DFT results

With mTASK, we obtain for NbS2H in #160 a calculated band gap of 2.6 eV.
With SOGGA, we obtain for Li substituting for Au in Au2Cu13 in P-1 (1 in 4) an average DOS within approximately ±0.4 eV of the Fermi level of 0.300 states/eV per atom.